Relaxed structures from a DFT study of these cases:
- a layer of atomic F on the Si/Ti-terminated C54-TiSi2(131) surface; axes a < b < c, 9.5 F atoms/nm²
- subsurface interstitial F under the Si/Ti-terminated C54-TiSi2(131) surface; axes a < b < c
- inward diffusion of F at the Si/Ti-terminated C54-TiSi2(131) surface; axes a < b < c
- outward diffusion of F at the Si/Ti-terminated C54-TiSi2(131) surface; axes a < b < c
- the transition state for diffusion of F into the Si/Ti-terminated C54-TiSi2(131) surface; axes a < b < c

They can include metastable forms, forms that only their symmetry keeps from distorting, and reference structures, such as a clean host or a free molecule. Many lattices were held, and may come from another functional. Learned potentials proposed many of the starting structures, and made any amorphous part.

A slab (7 F, 40 Si and 20 Ti atoms), relaxed in rev-vdW-DF2 with the first 18 atoms held:
67
Lattice="8.3057 0 0 -4.139 8.8658 0 0 0 23.3" pbc="T T F"
Si -1.577 3.965 5.5
Si 1.216 3.954 5.54
Ti 3.972 3.96 5.52
Ti -2.25 8.393 5.52
Si 0.507 8.398 5.5
Si 3.299 8.387 5.54
Si 0.493 1.588 6.075
Si 3.285 1.577 6.115
Ti 6.042 1.582 6.095
Ti -0.18 6.015 6.095
Si 2.576 6.021 6.075
Si 5.368 6.01 6.115
Ti -0.194 3.316 7.821
Si 2.562 3.321 7.801
Si 5.355 3.31 7.841
Si -0.868 7.743 7.841
Ti 1.889 7.749 7.821
Si 4.646 7.754 7.801
Si 4.603 0.955 8.316
Si -1.627 5.4 8.29
Ti 1.868 0.947 8.387
Si 7.441 0.917 8.377
Si 1.225 5.357 8.351
Ti 3.946 5.375 8.372
Si 6.663 2.642 9.972
Ti 3.941 2.674 10.122
Si 0.505 7.097 10.073
Si 3.277 7.076 10.145
Si 1.181 2.657 10.168
Ti -2.249 7.072 10.152
Ti -0.235 4.738 10.622
Si 5.284 4.728 10.644
Si 0.479 0.302 10.68
Si 3.276 0.273 10.709
Ti 6.022 0.279 10.692
Si 2.51 4.728 10.705
F -0.97 4.033 12.312
Si 2.538 2.024 12.398
Si 5.248 1.98 12.362
Si 4.736 6.381 12.444
Ti -0.232 2.082 12.456
Ti 1.844 6.427 12.473
Si -0.821 6.579 12.453
Si 3.245 8.528 12.874
Ti 3.908 4.083 12.958
Si 0.48 8.575 13.013
Ti -2.292 8.531 13.058
Si 1.39 3.961 13.436
Si 5.94 3.341 14.164
Si 0.226 5.794 14.539
Si 6.853 1.211 14.749
Si 1.32 1.394 14.774
Ti 4.073 1.512 14.828
Si 3.131 5.73 14.758
Ti -2.343 5.814 14.864
Si 4.352 7.932 14.929
Si -0.864 8.007 15.292
Ti -0.139 3.307 15.503
Si 2.595 3.485 15.515
Ti 1.767 7.8 15.465
F 5.24 4.723 16.643
F -1.776 7.155 16.554
Si 5.129 2.989 16.801
F 1.446 3.634 16.883
F 6.858 2.992 17.152
F 1.808 7.64 17.253
F 4.627 2.934 18.336

A slab (7 F, 40 Si and 20 Ti atoms), relaxed in rev-vdW-DF2 with the first 18 atoms held:
67
Lattice="8.3057 0 0 -4.139 8.8658 0 0 0 23.3" pbc="T T F"
Si -1.577 3.965 5.5
Si 1.216 3.954 5.54
Ti 3.972 3.96 5.52
Ti -2.25 8.393 5.52
Si 0.507 8.398 5.5
Si 3.299 8.387 5.54
Si 0.493 1.588 6.075
Si 3.285 1.577 6.115
Ti 6.042 1.582 6.095
Ti -0.18 6.015 6.095
Si 2.576 6.021 6.075
Si 5.368 6.01 6.115
Ti -0.194 3.316 7.821
Si 2.562 3.321 7.801
Si 5.355 3.31 7.841
Si -0.868 7.743 7.841
Ti 1.889 7.749 7.821
Si 4.646 7.754 7.801
Si 4.606 0.956 8.318
Si -1.614 5.388 8.321
Ti 1.869 0.942 8.371
Si 7.42 0.935 8.382
Si 1.205 5.365 8.374
Ti 3.954 5.372 8.372
Si 1.185 2.666 10.14
Ti 3.954 2.671 10.111
Si 6.708 2.669 10.096
Ti -2.269 7.102 10.11
Si 0.476 7.099 10.067
Si 3.267 7.098 10.117
Si 0.48 0.309 10.665
Si 3.269 0.286 10.699
Ti 6.008 0.302 10.692
Ti -0.221 4.726 10.704
Si 2.553 4.726 10.662
Si 5.356 4.715 10.715
Ti 1.82 6.46 12.348
Ti -0.213 2.048 12.419
Si 2.55 2.034 12.378
Si 4.654 6.451 12.373
Si 5.347 2.039 12.49
Si -0.879 6.429 12.473
Si 0.473 8.544 12.914
Si 3.267 8.503 12.911
Si 1.199 4.087 13.019
Ti 3.914 4.106 12.99
Ti -2.261 8.506 13.032
Si -1.697 4.086 13.078
Si 3.167 5.923 14.51
Si 6.748 1.354 14.603
Ti 4.024 1.414 14.7
Si 1.306 1.465 14.68
Si 0.449 5.806 14.654
Ti -2.321 5.873 14.802
Si 4.446 8.104 15.009
Si 2.586 3.578 15.17
Si -0.775 7.917 15.204
Ti -0.206 3.382 15.409
Ti 1.849 7.864 15.435
F 4.693 2.311 16.537
F -1.605 7.174 16.548
F 5.067 4.943 16.567
Si 5.927 3.487 16.728
F 2.693 3.865 16.781
F 0.214 3.146 17.155
F 1.871 7.825 17.225
F 6.02 3.409 18.325

A slab (7 F, 40 Si and 20 Ti atoms), relaxed in rev-vdW-DF2 with the first 18 atoms held:
67
Lattice="8.3057 0 0 -4.139 8.8658 0 0 0 23.3" pbc="T T F"
Si -1.577 3.965 5.5
Si 1.216 3.954 5.54
Ti 3.972 3.96 5.52
Ti -2.25 8.393 5.52
Si 0.507 8.398 5.5
Si 3.299 8.387 5.54
Si 0.493 1.588 6.075
Si 3.285 1.577 6.115
Ti 6.042 1.582 6.095
Ti -0.18 6.015 6.095
Si 2.576 6.021 6.075
Si 5.368 6.01 6.115
Ti -0.194 3.316 7.821
Si 2.562 3.321 7.801
Si 5.355 3.31 7.841
Si -0.868 7.743 7.841
Ti 1.889 7.749 7.821
Si 4.646 7.754 7.801
Si 4.605 0.955 8.325
Si -1.617 5.389 8.322
Ti 1.871 0.943 8.374
Si 7.425 0.935 8.382
Si 1.203 5.365 8.385
Ti 3.954 5.374 8.367
Ti 3.956 2.66 10.125
Si 6.705 2.671 10.089
Ti -2.273 7.096 10.123
Si 0.472 7.112 10.069
Si 3.266 7.098 10.123
Si 1.197 2.662 10.152
Si 0.463 0.304 10.645
Si 3.259 0.278 10.727
Ti 5.995 0.3 10.691
Ti -0.216 4.741 10.685
Si 2.563 4.726 10.662
Si 5.345 4.717 10.699
Ti 1.841 6.484 12.329
Si 2.54 2.011 12.4
Ti -0.23 2.056 12.381
Si 4.645 6.443 12.389
Si 5.349 2.001 12.473
Si -0.874 6.479 12.471
Si 3.285 8.507 12.879
Si -1.613 4.14 12.977
Si 1.195 4.112 12.967
Ti -2.301 8.515 13.046
Si 0.441 8.51 13.015
Ti 3.965 4.046 13.108
Si 3.204 5.906 14.51
Si 6.785 1.367 14.581
Si 0.501 5.836 14.558
Si 1.172 1.506 14.652
Ti -2.241 5.952 14.727
Ti 3.927 1.26 14.855
Si 4.36 8.053 15.141
Si 2.437 3.564 15.184
Si 5.423 3.442 15.275
Ti -0.259 3.472 15.363
Ti 1.859 7.835 15.501
Si -1.882 8.42 15.936
F 0.387 8.84 16.345
F 5.344 4.804 16.371
F 4.771 2.439 16.512
F -1.354 6.881 16.536
F 2.535 3.78 16.804
F -0.451 3.538 17.141
F 2.3 7.318 17.179

A slab (7 F, 40 Si and 20 Ti atoms), relaxed in rev-vdW-DF2 with the first 18 atoms held:
67
Lattice="8.3057 0 0 -4.139 8.8658 0 0 0 23.3" pbc="T T F"
Si -1.577 3.965 5.5
Si 1.216 3.954 5.54
Ti 3.972 3.96 5.52
Ti -2.25 8.393 5.52
Si 0.507 8.398 5.5
Si 3.299 8.387 5.54
Si 0.493 1.588 6.075
Si 3.285 1.577 6.115
Ti 6.042 1.582 6.095
Ti -0.18 6.015 6.095
Si 2.576 6.021 6.075
Si 5.368 6.01 6.115
Ti -0.194 3.316 7.821
Si 2.562 3.321 7.801
Si 5.355 3.31 7.841
Si -0.868 7.743 7.841
Ti 1.889 7.749 7.821
Si 4.646 7.754 7.801
Si 4.608 0.955 8.322
Si -1.617 5.391 8.319
Ti 1.867 0.944 8.375
Si 7.427 0.931 8.383
Si 1.204 5.364 8.385
Ti 3.952 5.375 8.372
Si 1.185 2.664 10.145
Ti 3.954 2.67 10.11
Si 6.711 2.669 10.086
Ti -2.271 7.097 10.119
Si 0.475 7.11 10.064
Si 3.275 7.096 10.132
Si 0.473 0.306 10.685
Si 3.264 0.291 10.689
Ti 6.021 0.295 10.701
Ti -0.218 4.736 10.682
Si 2.556 4.728 10.67
Si 5.349 4.718 10.703
Ti 1.818 6.473 12.347
Ti -0.214 2.043 12.45
Si 2.525 2.037 12.368
Si 5.321 2.053 12.392
Si -0.874 6.461 12.442
Si 4.616 6.451 12.396
Si 0.474 8.555 12.904
Si -1.618 4.137 12.977
Si 1.193 4.098 12.981
Ti -2.271 8.52 13.032
Si 3.243 8.507 13.027
Ti 3.939 4.069 13.118
Ti 3.903 1.378 14.626
Si 6.623 1.458 14.633
Si 0.434 5.829 14.586
Si 3.12 5.887 14.572
Ti -2.326 5.879 14.732
Si 1.19 1.413 14.786
Si 4.498 7.996 15.046
Si 2.394 3.535 15.191
Si -0.766 7.882 15.215
Si 5.339 3.397 15.31
Ti -0.268 3.494 15.375
Ti 1.852 7.841 15.511
F 6.7 0.817 16.31
F 5.3 4.734 16.417
F 4.597 2.336 16.484
F -1.569 7.087 16.527
F 2.489 3.8 16.808
F -0.487 3.586 17.146
F 1.717 7.316 17.222

A slab (7 F, 40 Si and 20 Ti atoms), relaxed in rev-vdW-DF2 with the first 18 atoms held:
67
Lattice="8.3057 0 0 -4.139 8.8658 0 0 0 23.3" pbc="T T F"
Si -1.577 3.965 5.5
Si 1.216 3.954 5.54
Ti 3.972 3.96 5.52
Ti -2.25 8.393 5.52
Si 0.507 8.398 5.5
Si 3.299 8.387 5.54
Si 0.493 1.588 6.075
Si 3.285 1.577 6.115
Ti 6.042 1.582 6.095
Ti -0.18 6.015 6.095
Si 2.576 6.021 6.075
Si 5.368 6.01 6.115
Ti -0.194 3.316 7.821
Si 2.562 3.321 7.801
Si 5.355 3.31 7.841
Si -0.868 7.743 7.841
Ti 1.889 7.749 7.821
Si 4.646 7.754 7.801
Si 4.61 0.964 8.302
Si -1.606 5.389 8.325
Si 7.415 0.934 8.367
Ti 1.857 0.952 8.353
Si 1.205 5.361 8.392
Ti 3.963 5.372 8.392
Ti 3.967 2.664 10.129
Si 6.721 2.675 10.099
Ti -2.282 7.074 10.119
Si 0.464 7.091 10.074
Si 3.267 7.086 10.129
Si 1.202 2.682 10.151
Si 3.177 0.309 10.523
Si 0.471 0.348 10.581
Ti 6.006 0.301 10.668
Ti -0.206 4.73 10.716
Si 2.578 4.731 10.687
Si 5.369 4.697 10.716
Si 2.53 2.057 12.387
Ti 1.815 6.471 12.393
Ti -0.2 2.05 12.455
Si 5.446 2.026 12.545
Si -0.844 6.419 12.519
Si 4.714 6.38 12.452
Si 0.219 8.733 12.575
Si 3.494 8.475 12.697
Si -1.591 4.134 13.044
Si 1.195 4.097 13.022
Ti -2.227 8.505 13.131
Ti 3.96 4.059 13.168
F 1.337 7.986 13.828
Si 3.152 5.878 14.643
Si 6.743 1.307 14.673
Ti 3.895 1.421 14.669
Si 1.237 1.46 14.767
Si 0.446 5.705 14.802
Ti -2.327 5.875 14.809
Si 4.346 8.057 15.014
Si 5.429 3.344 15.326
Si 2.41 3.547 15.271
Si -0.769 7.848 15.349
Ti -0.275 3.379 15.481
Ti 1.901 7.804 15.83
F 4.67 2.27 16.504
F 5.35 4.674 16.456
F -1.686 7.123 16.616
F 2.532 3.75 16.896
F -0.455 3.345 17.261
F 1.981 7.74 17.6

A slab (7 F, 40 Si and 20 Ti atoms), relaxed in rev-vdW-DF2 with the first 18 atoms held:
67
Lattice="8.3057 0 0 -4.139 8.8658 0 0 0 23.3" pbc="T T F"
Si -1.577 3.965 5.5
Si 1.216 3.954 5.54
Ti 3.972 3.96 5.52
Ti -2.25 8.393 5.52
Si 0.507 8.398 5.5
Si 3.299 8.387 5.54
Si 0.493 1.588 6.075
Si 3.285 1.577 6.115
Ti 6.042 1.582 6.095
Ti -0.18 6.015 6.095
Si 2.576 6.021 6.075
Si 5.368 6.01 6.115
Ti -0.194 3.316 7.821
Si 2.562 3.321 7.801
Si 5.355 3.31 7.841
Si -0.868 7.743 7.841
Ti 1.889 7.749 7.821
Si 4.646 7.754 7.801
Ti 1.852 0.953 8.347
Si 4.612 0.962 8.302
Si -1.607 5.387 8.326
Si 7.422 0.931 8.373
Si 1.206 5.361 8.393
Ti 3.959 5.371 8.392
Si 1.193 2.671 10.148
Ti 3.966 2.665 10.126
Si 6.721 2.675 10.096
Ti -2.28 7.073 10.119
Si 0.47 7.096 10.072
Si 3.271 7.08 10.143
Si 3.157 0.32 10.509
Si 0.467 0.322 10.626
Ti 6.022 0.298 10.673
Ti -0.205 4.736 10.72
Si 2.569 4.727 10.705
Si 5.364 4.7 10.72
Si 2.517 2.084 12.387
Si 4.703 6.41 12.436
Ti 1.818 6.502 12.399
Ti -0.185 2.04 12.451
Si 5.441 2.012 12.542
Si -0.867 6.409 12.535
Si 0.204 8.711 12.522
Si 3.491 8.484 12.881
Si -1.587 4.109 13.015
Ti -2.237 8.53 13.039
Si 1.173 4.139 13.086
Ti 3.965 4.066 13.158
F 1.18 7.994 13.874
Ti 3.914 1.354 14.632
Si 3.185 5.909 14.604
Si 6.763 1.295 14.654
Si 1.218 1.404 14.75
Ti -2.313 5.812 14.762
Si 0.371 5.755 14.909
Si 2.424 3.497 15.226
Si -3.694 7.946 15.199
Si 5.428 3.294 15.32
Ti -0.271 3.362 15.461
Si -0.909 7.854 15.656
Ti 1.973 7.808 15.779
F 5.389 4.663 16.435
F 4.679 2.253 16.502
F 2.541 3.756 16.843
F -0.444 3.299 17.241
F -1.35 7.912 17.244
F 2.05 7.738 17.546

A slab (7 F, 40 Si and 20 Ti atoms), relaxed in rev-vdW-DF2 with the first 18 atoms held:
67
Lattice="8.3057 0 0 -4.139 8.8658 0 0 0 23.3" pbc="T T F"
Si -1.577 3.965 5.5
Si 1.216 3.954 5.54
Ti 3.972 3.96 5.52
Ti -2.25 8.393 5.52
Si 0.507 8.398 5.5
Si 3.299 8.387 5.54
Si 0.493 1.588 6.075
Si 3.285 1.577 6.115
Ti 6.042 1.582 6.095
Ti -0.18 6.015 6.095
Si 2.576 6.021 6.075
Si 5.368 6.01 6.115
Ti -0.194 3.316 7.821
Si 2.562 3.321 7.801
Si 5.355 3.31 7.841
Si -0.868 7.743 7.841
Ti 1.889 7.749 7.821
Si 4.646 7.754 7.801
Si 4.606 0.956 8.323
Si -1.615 5.389 8.322
Ti 1.869 0.945 8.373
Si 7.425 0.933 8.38
Si 1.205 5.364 8.386
Ti 3.955 5.373 8.37
Si 1.193 2.664 10.15
Ti 3.957 2.664 10.12
Si 6.717 2.668 10.092
Ti -2.277 7.099 10.117
Si 0.469 7.11 10.065
Si 3.261 7.099 10.118
Si 0.471 0.311 10.657
Si 3.26 0.286 10.709
Ti 5.996 0.299 10.68
Ti -0.211 4.741 10.692
Si 2.561 4.727 10.674
Si 5.348 4.721 10.691
Ti 1.817 6.473 12.34
Ti -0.2 2.037 12.43
Si 2.553 2.045 12.396
Si 4.62 6.452 12.364
Si 5.36 2.009 12.466
Si -0.886 6.464 12.47
Si -1.618 4.12 12.933
Si 3.264 8.498 12.889
Si 1.176 4.126 13.044
Ti -2.279 8.538 13.037
Si 0.449 8.518 12.964
Ti 3.962 4.076 13.105
Si 3.09 5.851 14.548
Si 6.742 1.364 14.579
Ti 3.96 1.339 14.708
Si 1.181 1.42 14.736
Ti -2.333 5.876 14.666
Si 0.365 5.895 14.652
Si 4.405 7.949 15.013
Si 2.44 3.484 15.19
Si 5.436 3.4 15.281
Ti -0.263 3.445 15.376
Ti 1.902 7.848 15.466
Si -1.519 7.956 15.714
F 0.073 8.717 16.185
F 5.38 4.768 16.391
F 4.742 2.364 16.487
F 2.536 3.745 16.805
F -0.433 3.535 17.154
F 2.2 7.611 17.221
F -2.064 8.506 17.167

A slab (7 F, 40 Si and 20 Ti atoms), relaxed in rev-vdW-DF2 with the first 18 atoms held:
67
Lattice="8.3057 0 0 -4.139 8.8658 0 0 0 23.3" pbc="T T F"
Si -1.577 3.965 5.5
Si 1.216 3.954 5.54
Ti 3.972 3.96 5.52
Ti -2.25 8.393 5.52
Si 0.507 8.398 5.5
Si 3.299 8.387 5.54
Si 0.493 1.588 6.075
Si 3.285 1.577 6.115
Ti 6.042 1.582 6.095
Ti -0.18 6.015 6.095
Si 2.576 6.021 6.075
Si 5.368 6.01 6.115
Ti -0.194 3.316 7.821
Si 2.562 3.321 7.801
Si 5.355 3.31 7.841
Si -0.868 7.743 7.841
Ti 1.889 7.749 7.821
Si 4.646 7.754 7.801
Si 4.624 0.99 8.278
Si -1.614 5.389 8.331
Si 7.425 0.931 8.395
Ti 1.867 0.951 8.369
Si 1.214 5.353 8.366
Ti 3.956 5.369 8.39
Si 1.133 2.717 10.082
Si 6.692 2.664 10.091
Si 0.609 7.014 10.093
Ti -2.278 7.092 10.112
Ti 3.949 2.652 10.153
Si 3.293 7.098 10.152
Si 3.408 0.139 10.415
Si 0.45 0.334 10.658
Ti 6.023 0.294 10.746
Ti -0.245 4.744 10.697
Si 5.343 4.709 10.719
Si 2.582 4.71 10.763
F 2.875 1.405 11.631
Ti -0.248 2.1 12.425
Ti 1.886 6.545 12.442
Si 4.684 6.5 12.359
Si -0.888 6.552 12.456
Si 5.381 2.03 12.579
Si 1.076 4.264 12.895
Ti -2.28 8.682 12.948
Si -1.616 4.166 12.978
Si 0.482 8.549 13.09
Si 3.378 8.555 13.051
Ti 3.964 4.125 13.258
Si 2.005 2.326 13.77
Si 3.372 6.151 14.564
Si 6.815 1.401 14.653
Ti -2.261 5.88 14.695
Si 0.398 5.931 14.696
Ti 4.062 1.322 14.916
Si -3.494 7.994 15.175
Ti -0.153 3.432 15.429
Si 5.478 3.422 15.369
Si 2.299 4.253 15.458
Ti 1.886 7.951 15.462
Si 1.507 1.158 15.78
Si -0.963 7.905 15.793
F 5.542 4.801 16.456
F 4.769 2.415 16.623
F 2.74 4.038 17.01
F -0.365 3.575 17.202
F 2.043 7.98 17.243
F -0.92 7.535 17.393

A slab (7 F, 40 Si and 20 Ti atoms), relaxed in rev-vdW-DF2 with the first 18 atoms held:
67
Lattice="8.3057 0 0 -4.139 8.8658 0 0 0 23.3" pbc="T T F"
Si -1.577 3.965 5.5
Si 1.216 3.954 5.54
Ti 3.972 3.96 5.52
Ti -2.25 8.393 5.52
Si 0.507 8.398 5.5
Si 3.299 8.387 5.54
Si 0.493 1.588 6.075
Si 3.285 1.577 6.115
Ti 6.042 1.582 6.095
Ti -0.18 6.015 6.095
Si 2.576 6.021 6.075
Si 5.368 6.01 6.115
Ti -0.194 3.316 7.821
Si 2.562 3.321 7.801
Si 5.355 3.31 7.841
Si -0.868 7.743 7.841
Ti 1.889 7.749 7.821
Si 4.646 7.754 7.801
Si 4.62 0.986 8.287
Si -1.612 5.389 8.329
Ti 1.872 0.949 8.375
Si 7.427 0.931 8.39
Si 1.213 5.354 8.358
Ti 3.958 5.37 8.392
Si 1.135 2.709 10.09
Si 6.685 2.671 10.073
Si 0.588 7.021 10.082
Ti -2.282 7.086 10.111
Ti 3.941 2.645 10.151
Si 3.296 7.1 10.15
Si 3.38 0.157 10.459
Si 0.46 0.331 10.675
Ti 6.01 0.303 10.708
Ti -0.252 4.74 10.681
Si 2.586 4.711 10.725
Si 5.337 4.7 10.734
F 2.836 1.379 11.695
Ti -0.291 2.132 12.409
Si -0.854 6.545 12.425
Ti 1.903 6.52 12.426
Si 4.692 6.474 12.391
Si 5.365 2.053 12.52
Si 1.139 4.192 12.818
Si 3.372 8.568 12.943
Si -1.626 4.21 13.007
Si 0.556 8.567 13
Ti -2.251 8.61 13.116
Ti 3.929 4.068 13.242
Si 1.802 2.239 13.998
Si 6.805 1.404 14.637
Si 0.505 5.835 14.615
Si 3.381 6.097 14.564
Ti 4.092 1.376 14.846
Ti -2.257 5.939 14.788
Si -3.841 8.236 15.118
Si -0.711 7.904 15.264
Si 5.457 3.446 15.374
Ti -0.21 3.475 15.39
Si 2.317 4.153 15.424
Ti 1.888 7.919 15.468
Si 1.816 0.9 16.004
F 5.391 4.785 16.48
F -1.499 6.972 16.544
F 4.789 2.374 16.608
F 2.678 3.956 16.998
F -0.318 3.467 17.179
F 1.857 7.773 17.255

A slab (7 F, 40 Si and 20 Ti atoms), relaxed in rev-vdW-DF2 with the first 18 atoms held:
67
Lattice="8.3057 0 0 -4.139 8.8658 0 0 0 23.3" pbc="T T F"
Si -1.577 3.965 5.5
Si 1.216 3.954 5.54
Ti 3.972 3.96 5.52
Ti -2.25 8.393 5.52
Si 0.507 8.398 5.5
Si 3.299 8.387 5.54
Si 0.493 1.588 6.075
Si 3.285 1.577 6.115
Ti 6.042 1.582 6.095
Ti -0.18 6.015 6.095
Si 2.576 6.021 6.075
Si 5.368 6.01 6.115
Ti -0.194 3.316 7.821
Si 2.562 3.321 7.801
Si 5.355 3.31 7.841
Si -0.868 7.743 7.841
Ti 1.889 7.749 7.821
Si 4.646 7.754 7.801
Si 4.601 0.952 8.312
Si -1.613 5.391 8.321
Ti 1.859 0.943 8.36
Si 7.429 0.929 8.354
Si 1.206 5.366 8.403
Ti 3.952 5.371 8.38
Si 6.723 2.656 10.036
Si 1.209 2.654 10.148
Ti 3.965 2.663 10.113
Ti -2.286 7.094 10.12
Si 0.475 7.111 10.115
Si 3.253 7.1 10.141
Si 0.439 0.307 10.63
Si 3.205 0.295 10.619
Ti 5.993 0.3 10.702
Ti -0.203 4.71 10.687
Si 2.563 4.745 10.687
Si 5.359 4.702 10.699
Si -0.923 6.475 12.335
Ti -0.188 2.023 12.438
Si 2.54 2.021 12.37
Si 5.539 2.243 12.364
Si 4.659 6.396 12.388
Ti 1.826 6.461 12.428
F 4.886 0.498 12.643
Ti -2.368 8.507 12.917
Si 1.207 4.085 12.969
Si 3.326 8.442 12.952
Ti 3.973 4.046 13.124
Si -1.47 4.201 13.056
Si -0.378 7.634 14.385
Ti 3.973 1.234 14.525
Si 6.768 1.288 14.602
Si 3.298 5.894 14.606
Si 1.354 1.356 14.798
Si 0.715 5.603 14.841
Ti -2.254 5.865 14.785
Si 5.452 3.267 15.207
Si 2.467 3.485 15.215
Si 4.563 7.977 15.187
Ti -0.21 3.319 15.435
Ti 1.965 7.814 15.523
Si -1.7 8.498 16.262
F 4.695 2.198 16.37
F 5.555 4.591 16.401
F 2.681 3.702 16.828
F -0.351 3.246 17.216
F 1.806 7.868 17.301
F -1.442 8.363 17.858
